Computed values

compound, case, method, Wiberg bond order of the Ga–NH3 bond, WBI_min(Ga–OH2), WBI_max(Ga–OH₂)
aqueous [Ga(NH3)(H2O)5]³⁺, "octahedral, singlet", ωB97M-V/SMD//B3LYP-D4 with no outer waters, 0.49, 0.39, 0.40